DFT results

## gas-phase dissociative ionization e⁻ + Ru(iPrCp)2 → Ru(iPrCp) + iPrCp⁺ (rearranged) + 2 e⁻
ωB97M-V//ωB97X-D3(BJ) results
remark: not checked against measurements
thermochemical threshold Eth(0 K): 13.02 eV

## pristine (001) facet of C54-type TiSi2, surface Ti atom (bonded to 8 Si, and to Cl of the adsorbate; 0.1 Å above the adsorbate-free surface's top heavy atom; one of 2 alike) beside intact adsorbed TaCl5, 0.64 nm⁻² coverage
PBEsol ΔSCF on r2SCAN+rVV10 geometries results
remark: its lab check passed, but had no case like this; the thin slab distorts; the surface is metastable, as it has a lower form; its calibration, in a metal, may not carry over; at best metastable, as a reacted form is lower
BE(Ti 2p3/2) relative to the Fermi edge with single-line experimental calibration: 454.01 eV

## InGaZnO4 (amorphous, low density, 4.75 g/cm³), O atom (bonded to 1 In and 2 Zn; 3.08 Å from the defect) at an O vacancy holding one H (charge -1; as H on metal; the missing O was bonded to 1 In and 2 Ga; nearest metals Ga at 1.6 Å, Ga at 1.8 Å, In at 2.3 Å, Zn at 3.2 Å and Zn at 3.2 Å)
LAK on r2SCAN geometries results
remark: such values missed their lab check; a learned potential made the glass; metals trap two of the electrons, and in HSE06 such forms are almost never as stable as charge +1
¹⁷O C_Q: 3.58 MHz

## the 180° domain wall on (010) in polar orthorhombic (Pca21) ZrO2, with the tetragonal pattern reversed and the polar layers in register, which is locally Pbca, strained across the polar axis by +3% along a and 0% along b
HSE06 on r2SCAN+rVV10 geometries results
remark: not checked against measurements
EDW: 61.8 mJ/m²
areal energy barrier for the whole domain wall to move by one step, oxygen not leaving its cation tetrahedron: 555.3 mJ/m²

## interstitial O in amorphous In-Ga oxide (In:Ga = 1:5), at a site where it rests at charge 0 as a peroxide ion, with O bonded to Ga at 1.96 Å, Ga at 1.98 Å, and O bonded to In at 2.06 Å, In at 2.26 Å
r²SCAN results
remark: a learned potential made the glass; not checked against measurements, and a related check on crystals missed; one site in one model
(2−/0) CTL above the VBM: 0.72 eV

## a free-standing (001) film of 6 cation layers cut from polar orthorhombic (Pca21) ZrO2, polar axis c, 1×2 cell, with 2 × (OH⁻ added on the positive face and H⁺ added on the negative face), doped with 1 Sr for Zr and 1 O vacancy per 53 Å² cell, dopants in the middle layers
r2SCAN+rVV10 results
remark: not checked against measurements; sensitive to the arrangement of H; its sign can depend on which middle layer the dopants took
change in the vacuum level difference across the slab relative to the undoped slab (positively polarised face minus negatively polarised face): -1.40 eV

## the reaction Ir(CH2CHCH2)2(CH2CHCH)* → Ir(CH2CHCH2)2* + CH2CHCH* on Ir(111)
optB88-vdW//rev-vdW-DF2 results
remark: the same calculation in rev-vdW-DF2 missed its lab check
barrier height from the adsorbed reactant to the transition state: 0.31 eV

## AlN (space group P63mc), recoiling Al atom, wurtzite structure, bonded to 4 N, 192-atom cell at 0 K, kicked about 3° off the line of one of its bonds, towards that neighbour, 3° from pointing at a bonded neighbour, 108° from the c axis, on a line that passes 0.1 Å from the N atom 1.9 Å ahead
r2SCAN molecular dynamics results
remark: not checked against measurements; from the kinematics of one head-on collision with a free atom
kinematic threshold energy Eth of incident H ions for any lasting lattice damage: 142 eV
kinematic threshold energy Eth of incident He ions for any lasting lattice damage: 43.8 eV
kinematic threshold energy Eth of incident B ions for any lasting lattice damage: 24.1 eV
kinematic threshold energy Eth of incident F ions for any lasting lattice damage: 20.3 eV
kinematic threshold energy Eth of incident Ar ions for any lasting lattice damage: 20.5 eV
kinematic threshold energy Eth of incident As ions for any lasting lattice damage: 25.3 eV

## Mo(110) with 3.6 I per nm² on its terrace, etch step *MoI2 + *I → MoI3(g) (the Mo is an adatom, and takes I from the terrace), 1.12 nm² cell
r2SCAN+rVV10 results
remark: not checked against measurements; another form of the site takes a further ligand with no barrier
reaction energy with the adsorbed products as the final state: -0.10 eV

## gaseous PHMe, name: hydrido(methyl)phosphorus
ωB97M-V without VV10//ωB97X-D3(BJ) results
remark: not checked against measurements
mean static electronic polarisability: 6.28 Å3

## gaseous SnH(OH)3⁻, doublet, anion of: hydridotrihydroxotin
ωB97X-D3(BJ) results
tin–hydrogen distance (centre to ligand): 1.822 Å
smallest tin–oxygen internuclear separation (central atom to ligand): 2.020 Å
longest Sn–O distance from the central atom to a ligand: 2.128 Å
smallest angle between Sn–H and Sn–O bonds at the same Sn atom: 94 deg
∠(H–Sn–O)_max: 177 deg
smallest oxygen–tin–oxygen angle: 88 deg

## t-HfO2:Y (P42/nmc) with 18.8% Y on the cation sublattice and 4.69% charge-compensating V_O on the O sublattice, fully relaxed Hf26Y6O61 supercell, one special quasi-random structure
r2SCAN+rVV10 results
remark: the tetragonal cell is distorted, and is tetragonal only on average; nearer to cubic than to tetragonal
effective coordination number of yttrium: 7.1
average length of bonds to Y: 2.314 Å
effective coordination number of hafnium: 6.7
average length of bonds to Hf: 2.136 Å
effective coordination number of oxygen: 3.5
average length of bonds to O: 2.158 Å

## the reaction H2O* + I* → HI* + OH* on Si-terminated NbSi2(10-12)
r2SCAN+rVV10//rev-vdW-DF2 results
remark: the same calculation in rev-vdW-DF2 missed its lab check
reaction barrier referenced to the separately adsorbed reactants: 0.79 eV

## β-Ga2O3 (C2/m) with 4.17% Sn occupancy of the Ga sublattice (N_Sn = 1.6×10²¹ cm⁻³), neutral dopant in a periodic supercell, site coordinated by 6 O, undoped r2SCAN lattice parameters, Cs site symmetry, without SOC
HSE06 on r2SCAN geometries results
remark: this method missed its lab check
calculated doping-induced band gap change between the host-like band edges: -0.248 eV

## hexagonal SiC (4H, P6₃mc) with 1.3×10²¹ Ga atoms/cm³ occupying 2.78% of the C positions, r2SCAN cell dimensions of the dopant-free crystal, periodic neutral dopants, h site 4-fold coordinated by Si, local point group 3m, spin-orbit effects excluded
TASK on r2SCAN geometries results
remark: not checked against measurements; another form is close in energy, and other methods may prefer it; one dopant per cell can't show mixed charge states
free-carrier-to-dopant ratio n_free/N_dop (carriers in host bands): 0.00

## XeF2 on unpassivated, bare W(110), coverage 0.88 per nm², reacted: split into Xe (on W) and 2 × F (on W), 2 Xe-F bonds opened
rev-vdW-DF2 results
remark: the same calculation in r2SCAN+rVV10 missed its lab check
reaction energy for chemisorption from the gas, with reaction at the surface (negative = exothermic): -6.49 eV

## Ru(0001), with a quarter layer of O in hcp hollows (2×2), surface Ru atom (bonded to 9 Ru, and to 2 C of the adsorbate; 1.0 Å below the adsorbate-free surface's top heavy atom) beside intact adsorbed hexafluorobutadiene, coverage 0.99 per nm²
r2SCAN ΔSCF on r2SCAN+rVV10 geometries results
remark: its lab check passed, but had no case like this; at best metastable, as a reacted form is lower; a bond of the surface opens
BE(Ru 3d5/2) relative to the Fermi edge with single-line experimental calibration: 279.82 eV
Ru 3d5/2 core-level shift with respect to the substrate line: -0.18 eV
initial-state part of BE(Ru 3d5/2) − BE(substrate Ru 3d5/2): -0.31 eV
final-state component of the Ru 3d5/2 CLS (referenced to the substrate line): 0.13 eV

## reaction 1/2 [RhCl(CO)2]2(g) + 4 SiH2Cl2(g) → RhSi(s) + 3 SiHCl3(g) + 2 CO(g) + 5/2 H2(g)
rev-vdW-DF2 results
remark: this method missed its lab check, putting depositions too far uphill
ΔEel for the reaction: -1.10 eV
Gibbs free energy of reaction at 200 °C and 1 bar partial pressure of each gas: -2.88 eV
Gibbs free energy of reaction at 300 °C and 1 bar partial pressure of each gas: -3.21 eV
Gibbs free energy of reaction at 400 °C and 1 bar partial pressure of each gas: -3.54 eV

## amorphous 4:2:3 indium-gallium-zinc oxide, O atom (neighbours In at 2.08 Å (which has 4 O), In at 2.09 Å (5 O), In at 2.21 Å (6 O); 2.28 Å from the defect) at an O vacancy (charge +2; the missing O was bonded to 4 In; nearest metals In at 2.3 Å, In at 2.3 Å, In at 2.6 Å, In at 2.6 Å and In at 3.3 Å)
r²SCAN results
remark: such values missed their lab check; a learned potential made the glass
¹⁷O C_Q: 5.34 MHz
quadrupolar asymmetry parameter ηQ: 0.73

## silicon (Si), interstitial copper atom (Cu_{i}), defect charge +1, carrier-phonon scattering not included
r2SCAN + T-matrix and Boltzmann transport results
remark: this method missed its lab check on dopants that give free carriers; rough, as an atom is too loosely held to be harmonic
lattice contribution to the thermal conductivity at 300 K with 1 × 10¹⁷ defects per cm³: 163 W/mK
kL (300 K, defect conc. 1e18 cm⁻³): 157 W/mK
lattice thermal conductivity at 300 K for a defect concentration of 1 × 10¹⁹ cm⁻³: 138 W/mK
300 K lattice thermal conductivity at a defect density of 1E20 cm-3: 81.9 W/mK
lattice thermal conductivity at 300 K for a defect concentration of 1 × 10²¹ cm⁻³: 29.1 W/mK

## an adatom of F on free-standing monolayer h-BN
rev-vdW-DF2 results
remark: depends on the cell's size; such values missed their lab check
(0/+) CTL above the VBM: -0.51 eV
absolute (+1/0) transition level (vacuum level = 0): -6.48 eV

## missing O atom with H added, near the boundary of amorphous SiO2 on amorphous InGaZnO4 (model 2), 3.2 Å into the a-InGaZnO4 from interface 1
HISS results
remark: one site in one model; a nearby site is lower; a lower state of another sort isn't counted; a lower structure may be missing; the passivant doesn't stay bonded at the defect; includes a wider rearrangement of the stack; an unsure charge correction; not checked against measurements
passivation reaction energy referenced to H2 molecules, with the Fermi level at mid-gap of amorphous InGaZnO4 (negative = exothermic): -3.49 eV

## substitutional Zn at a site 1.8 Å below the Rh(100) surface
rev-vdW-DF2 results
remark: this method missed its lab check on pure metals
reaction energy ΔE for host + Zn(s) → Zn-substituted host + Rh(s): -0.43 eV
E_segr from a like site at 3.7 Å depth to this site (negative if exothermic): -0.10 eV

## Lu3Ni2Ge3 (space group Cmcm), r2SCAN structure, axes a < b < c
LAK + Boltzmann transport with a constant mean free path results
remark: the same calculation in r2SCAN missed its lab check; so anisotropic that a polycrystal's value can lie far from the mean
ordinary low-field Hall coefficient RH for B ∥ a at 295 K (negative for electrons): -2.55 ×10⁻¹⁰ m³/C
initial slope dρ_H/dB of the ordinary Hall resistivity for B ∥ b at 295 K (negative if electron-like): 8.80 ×10⁻¹⁰ m³/C
initial slope dρ_H/dB of the ordinary Hall resistivity at 295 K for B ∥ c (negative if electron-like): 9.46 ×10⁻¹⁰ m³/C
orientation-averaged normal Hall coefficient at 295 K (low field, negative for n-type conduction): 5.24 ×10⁻¹⁰ m³/C